Computed values

amorphous 1:4:1 indium-gallium-zinc oxide, O atom (bonded to 1 In and 3 Ga at 1.93 to 2.19 Å), defect-free, quenched sample 5 by HSE06 on r²SCAN geometries (remark: such values missed their lab check; a learned potential made the glass) -> nuclear quadrupole coupling constant C_Q of ¹⁷O 1.67 MHz
amorphous In-Zn-O with In:Zn = 1:2, O atom (bonded to 2 In and 2 Zn; 3.36 Å from the defect) at interstitial H (charge -1; as a hydroxyl; nearest metals Zn at 2.5 Å, In at 2.8 Å, Zn at 2.9 Å, Zn at 3.1 Å and In at 3.1 Å) by r2SCAN (remark: such values missed their lab check; a learned potential made the glass; it may ionize in a larger cell; metals trap two of the electrons, and in HSE06 such forms are almost never as stable as charge +1) -> nuclear quadrupole coupling constant C_Q of ¹⁷O 4.63 MHz, asymmetry ηQ of the quadrupole coupling tensor 0.19